First-principles data

DFT-LDA predicts that Mn2Te3 (P63/mcm) has a density of states within about 0.2 eV of the Fermi energy of 0.940 states/eV per atom, a DOS spin polarization near EF of -19.83 % and a largest atomic spin magnetic moment of 2.923 μB. HSE03 gives the (100) surface of ScAu3 (Pmmn) (7.2 Å film) a calculated energy gap of 0.00 eV. MACE-MPA-0 (machine-learned potential) gives Ga₅AlSr (P4mm, No. 99) an E_f of -0.24 eV per atom. HSE06 hybrid DFT gives Sc6As5Se (C2/m) (remark: doubtful: it includes the strain energy of another functional's geometry) an E_f of -1.68 eV per atom. DFT (PBEsol) gives BaMnPtO6 (P312) a lowest Γ-point phonon frequency excluding acoustic modes (imaginary reported as negative) of 86.80 cm-1. r2SCAN meta-GGA predicts that a neutral interstitial H atom (Hᵢ) in Lu₂Te₃ (Fddd, No. 70) (40-atom supercell, Te-rich conditions) (remark: doubtful) has a formation energy of 1.61 eV. r2SCAN+rVV10 gives I substituting for Te (I(Te)) (site 1 of 4) in Mo₂TiWTe₈ (P6̄m2, No. 187) (1 in every 24 substituted) a density of states within about 0.4 eV of the Fermi energy of 0.349 states/eV per atom. DFT (PBEsol) predicts that a neutral Ga vacancy defect (v(Ga)) (site 2 of 3) in Ga₂InP₃ (P2, No. 3) (24 atoms per supercell, pure elements as reference) has a formation energy of 4.08 eV.